We ran r²SCAN+SOC on Mg3HfZr12 (P4/mmm) and found that its electronic density of states near the Fermi level (within about 0.4 eV) is 1.052 states/eV per atom.

We ran r2SCAN meta-GGA on a neutral Zr vacancy (VZr) (13-fold site) in Ir1 Sb2 Zr6 (P31m) (27 atoms per supercell) and found that its electronic density of states near the Fermi level (within about 0.4 eV) is 0.853 states/eV per atom.

We ran DFT (PBEsol) on As2 Pd7 Te2 Zn1 (I4/mmm) and found that its electronic density of states near the Fermi level (within about 0.4 eV) is 0.409 states/eV per atom.

When TaMoS3Se (R3m) is calculated with vdW-DF-C09 (remark: doubtful: the cells may differ in a second way, such as a distortion that only some of them made, so their differences needn't come from the stated change), the electronic density of states near the Fermi level (within about 0.4 eV) is 0.370 states/eV per atom.

We ran r2SCAN meta-GGA on ZrTiTa12W2 (Fm-3) and found that its electronic density of states near the Fermi level (within about 0.4 eV) is 0.907 states/eV per atom and its excess enthalpy over a mechanical mixture of Pm-3 TiTa6W and Pm-3 ZrTa6W is -8.666 meV atom⁻¹.

We ran HSE06 hybrid DFT on Ge substituting for Al in TiCuAl4 (I4/mmm) (25% Ge) and found that its electronic density of states near the Fermi level (within about 0.4 eV) is 0.323 states/eV per atom.

We ran M06-SX on Al1 Au5 Mg1 (P4/mmm) and found that its electronic density of states near the Fermi level (within about 0.4 eV) is 0.212 states/eV per atom.

When Ti substituting for Nb in NbW5Mo2 (I4/mmm) (1 in 4) is calculated with r2SCAN meta-GGA, the electronic density of states near the Fermi level (within about 0.4 eV) is 0.415 states/eV per atom.

When a Cr atom occupying a Mn lattice site (CrMn) in As2 Mn1 Ni1 Sr1 (I-4m2) (1-in-5 replacement) is calculated with DFT (PBEsol), the electronic density of states near the Fermi level (within about 0.4 eV) is 0.687 states/eV per atom, the degree of spin polarisation around E_F is 19.52 %, the net spin magnetic moment per cell is 13.48 μB and the maximum spin magnetic moment on a single atom is 2.839 μB.

When a neutral Mo-on-Ta antisite (next to 8 Ta) in Ta7Mo (P-1) (32-atom cell) is calculated with HSE12s, the electronic density of states near the Fermi level (within about 0.4 eV) is 0.988 states/eV per atom.

When V5Au (Cmmm) is calculated with DFT (PBEsol), the electronic density of states near the Fermi level (within about 0.4 eV) is 1.019 states/eV per atom.

When Ag4 Ca1 P2 (Cmmm) is calculated with MS-PBEl, the electronic density of states near the Fermi level (within about 0.4 eV) is 0.253 states/eV per atom.